When Ni2Bi3Te in C2/m is calculated with r²SCAN, the 5s-projected electron count per Te site in the occupied bands is 1.9, the normalized first moment of the occupied Te 5s projected density of states about E_F is -11.83 eV, the 5p-projected electron count per Te site in the occupied bands is 4.2 and the normalized first moment of the occupied Te 5p projected density of states about E_F is -3.72 eV.

When Rb3Mn2SnF9 in P-3m1 is calculated with r²SCAN+U, the manganese electric field gradient (V_zz) is 0.30 ×10²¹ V/m², the quadrupole asymmetry parameter for manganese is 0.00, the Mn NQCC (absolute value) is 2.36 MHz, the highest zero-field quadrupole resonance frequency of the Mn nuclei is 0.707 MHz, the tin electric field gradient (V_zz) is -1.35 ×10²¹ V/m² and the quadrupole asymmetry parameter for tin is 0.00.

We ran r²SCAN on Pu3B2N4 in Immm, #71 and found that its calculated band gap E_g is 0.00 eV.

We ran r²SCAN on Hf3Fe4Al in P4/mmm, #123 and found that its Hf 5d partial density of states at the Fermi level per eV per Hf atom is 0.23, its Fe 3d partial density of states at the Fermi level per eV per Fe atom is 0.27 and its Al 3p partial density of states at the Fermi level per eV per Al atom is 0.21.

We ran r²SCAN on Nd2As4O9 in P-1 and found that its Bader volume averaged over Nd sites is 16.2 Å3, its Bader volume averaged over As sites is 19.0 Å3 and its Bader volume averaged over O sites is 14.5 Å3.

When SrBi2 in Cmcm, #63 is calculated with r²SCAN+rVV10, the calculated band gap E_g is 0.00 eV.

When C13H16O3Si in Cc, #9 is calculated with r²SCAN + spin-orbit coupling, the VB spin splitting is 0.00 meV and the conduction-band spin splitting Δ_c is 0.00 meV.

When U2TaS6 in P21/c, #14 is calculated with HSE06, the calculated band gap E_g is 0.55 eV.

When Nb2Co3Ir in P63/mmc, #194 is calculated with r²SCAN, the average QTAIM charge of Nb is 1.11 e, the average QTAIM charge of Co is -0.24 e and the average QTAIM charge of Ir is -1.49 e.

When Fr2Bi2O5 in P1, #1 is calculated with r²SCAN shifted to the HSE06 gap, the threshold energy for direct absorption of 1 per micrometer is 3.32 eV, the calculated onset energy in excess of the band gap E_g is 0.20 eV, the threshold energy for direct absorption of 10 per micrometer is 3.34 eV, the α_direct at λ = 589 nm is 0.00 per μm and the theoretical maximum power conversion efficiency of a 0.5 μm thick solar cell from direct absorption is 1.9 %.

When ZnMnO(AsO4) in Pnma, #62 is calculated with r²SCAN+U, the absolute difference between majority- and minority-spin VBM energies is 1.36 eV and the conduction band edge splitting ΔE_c between spin channels is 1.23 eV.

When TiIrCu in Cmcm, #63 is calculated with r²SCAN, the absorption cross section per unit volume of a small sphere in water from 400 to 700 nm is 11 μm²/μm³ and the absorption cross section per unit volume of a small sphere in water from 700 to 1350 nm is 5.1 μm²/μm³.

When Fe7Ga in I4/mmm, #139 is calculated with r²SCAN, the worst-axis ρ_0λ is 15.8 ×10⁻¹⁶ Ω m² and the spin polarisation of the current is 76 %.

We ran r²SCAN on BaMgPt2Ga in I-4m2, #119 and found that its hyperbolic spectral bandwidth Δ(ħω) is 0.00 eV and its interband ε_2 averaged over 800–2500 nm is 32.

We ran r²SCAN on Ba2Au3Sn4Bi in P-4m2, #115 and found that its bulk modulus B_0 is 59 GPa.

When Ag4AuZn5 in P4/mmm is calculated with r²SCAN, the elastic modulus c11 is 116 GPa, the elastic modulus c12 is 113 GPa, the elastic modulus c13 is 109 GPa, the elastic modulus c33 is 125 GPa, the elastic modulus c44 is 60.7 GPa and the elastic modulus c66 is 64.0 GPa.

We ran r²SCAN on La2YCoSn in P4/mmm, #123 (remark: metallic, and in good metals electrons carry most of the heat) and found that its K/μ is 1.59, its longitudinal sound velocity v_L is 4.08 km s⁻¹, its shear sound velocity is 2.39 km s⁻¹, its average acoustic velocity is 2.65 km s⁻¹, its Θ_D is 259 K and its amorphous limit of the lattice thermal conductivity is 0.53 W/m·K.

We ran r²SCAN on Ba2CePaN4 in P2/m, #10 and found that its magnetic moment per atom is 0.04 μ_B/atom.

We ran r²SCAN on LiCm(CO3)2 in C2/c, #15 and found that its absolute difference between majority- and minority-spin VBM energies is 0.61 eV and its conduction band edge splitting ΔE_c between spin channels is 1.09 eV.

When KNi2P2 in C2/m, #12 is calculated with r²SCAN, the Ni 3d partial density of states at the Fermi level per eV per Ni atom is 0.33 and the P 3p partial density of states at the Fermi level per eV per P atom is 0.28.

When chromium(III) fluoride in R-3c, #167 is calculated with r²SCAN+U, the ⟨μ_spin(Cr)⟩ including induced moments is 3 Bohr magnetons.

We ran HSE06 on BaNiPdSb2 in I-4m2, #119 and found that its calculated E_g^SOC is 0.00 eV.

We ran r²SCAN on Ta3Ga2 in P4/mbm, #127 and found that its ΔH_f is -0.36 eV/atom.

We ran r²SCAN on Ra2AmNbO6 in Fm-3m, #225 and found that its radium electric field gradient (V_zz) is -0.68 ×10²¹ V/m², its quadrupole asymmetry parameter for radium is 0.00, its niobium electric field gradient (V_zz) is 3.48 ×10²¹ V/m², its quadrupole asymmetry parameter for niobium is 0.00, its Nb NQCC (absolute value) is 26.9 MHz and its highest zero-field quadrupole resonance frequency of the Nb nuclei is 4.49 MHz.